r2SCAN+rVV10 run on freestanding (001)-oriented HfO2 thin film 6 cation layers thick, cut from the ferroelectric orthorhombic Pca2_1 phase, polar c axis, 1×2 supercell, 3 F⁻ adsorbed on the positive surface and as many O replaced by F on the negative surface per 52 Å² cell (remark: not checked against measurements; includes the effect of the field from its faces' net charge; it may have no barrier to the lower form; only metastable) finished: half the slab's total excess 2D stress along the 5.01 Å lattice vector (tensile positive) = 1.16 N/m, surface excess stress per side of the slab, at right angles to the 5.01 Å cell axis (negative if compressive) = 0.75 N/m, absolute off-diagonal in-plane component of the excess stress tensor per face, with one axis along the 5.01 Å cell edge = 2.13 N/m